First-principles data

[r²SCAN] Ag2HgSnS2Se2 in C2, point defect Br_S, 1 of 8 replaced: ΔE_sub = 0.21 eV
[HISS+SOC] CsKPdH4 in I-4m2: calculated bandgap energy = 4.10 eV
[HISS] Cd3Zn2S2Te3(100) slab in Imm2, 6.4 Å thick film: valence band maximum below the vacuum level = 5.72 eV
[SevenNet-0 (machine-learned potential)] TaMnRuGa in F-43m, neutral point defect v_Ta, supercell size: 32 atoms, reference: pure elements: E_form = 2.22 eV
[PET-MAD-S 1.6+D3(BJ) (machine-learned potential)] HgP2 in P43212, point defect Te_P (next to 2 P), 1 of 32 replaced: ΔE_sub = 0.81 eV
[GGA-PBEsol] copper germanium sulfide in Imm2, point defect Si_Cu, 1 of 10 replaced: density of states N(E) averaged over approximately E_F ± 0.4 eV = 0.146 states/eV per atom
[GGA-PBEsol] Ca6TiO8 in Fm-3m, N substituting for O (5-fold site), 6.25% N: net spin magnetic moment per cell = 0.999 Bohr magnetons
[r²SCAN] Ba3In2O6 in I4/mmm, Zr substituting for In, 1 in 6: ΔE_sub = -5.02 eV
[mBEEF] Pd2AuBi4(10-11) slab in R-3m, 11.8 Å thick film: vacuum work function = 4.31 eV
[HSE06] Co2Ni3Al2 in C2/m, (110) surface, 9.8 Å film (remark: doubtful: the run may have ended in a false, metastable or unconverged electronic or spin state): total magnetic moment per atom = 0.70 Bohr magnetons per atom
[HISS] Pd5Si in Cmcm, neutral point defect v_Pd (next to 2 Si), supercell of 36 atoms: density of states N(E) averaged over approximately E_F ± 0.4 eV = 0.412 states/eV per atom
[HISS+SOC] CaLaS2(110) slab in P4/mmm, 17.2 Å thick film: vacuum work function = 1.76 eV